Calculated properties

According to harmonic transition-state theory on RPBE//rev-vdW-DF2, (CH3)3CNH2(ads) → CH3C(CH2)(CH3)NH2(ads) + H(ads) on Mo(110) at a CH2CHCHCH2 precoverage of 1.8 nm⁻² (surface cell area 1.12 nm²) (remark: the layer has a lower arrangement that the search missed; may be too fast, as any rise to the separated fragments isn't counted) has a log10 of the forward rate constant in s⁻¹ (200 °C) of 4.1, a log10 of the forward rate constant in s⁻¹ (300 °C) of 5.5 and a log10 of the forward rate constant in s⁻¹ (400 °C) of 6.5. According to harmonic transition-state theory on r²SCAN+rVV10//rev-vdW-DF2, the reaction ZrCpCl3* → ZrCl3* + (Cp)* on Al-terminated D023-ZrAl3(110) (remark: the same calculation in rev-vdW-DF2 missed its lab check on barriers; DFT didn't follow the whole path) has a log10 of the forward rate constant in s⁻¹ (200 °C) of -1.4, a log10 of the forward rate constant in s⁻¹ (300 °C) of 1.2, a log10 of the forward rate constant in s⁻¹ (400 °C) of 3.1, a log10 of the backward rate constant in s⁻¹ (300 °C, per site at unit coverages) of 4.9 and a log10 of the reaction probability per collision from the gas (300 °C) of -2.6.